DD-PBE0 on HSE06 geometries gives a carbon atom occupying an aluminum lattice site in corundum (alumina) (charge +3, spin 1, about C1 symmetry, nucleus: Al with 6 O at 1.84 to 2.03 Å, 2.0 Å from the atom with the most spin) a quadrupole coupling eQVzz/h of ²⁷Al of 5.58 MHz and a net spin on the atom (in its Voronoi cell) of -0.011 electrons.
r2SCAN on HSE06 geometries gives N on Al's site in wurtzite AlN [P63mc] (charge +3, spin 1/2, about Cs symmetry, nucleus: Al with 4 N at 1.86 to 1.89 Å, 1.88 Å from the atom with the most spin, mean of 2 alike) a quadrupole coupling eQVzz/h of ²⁷Al of -3.96 MHz and a net spin on the atom (in its Voronoi cell) of -0.002 electrons.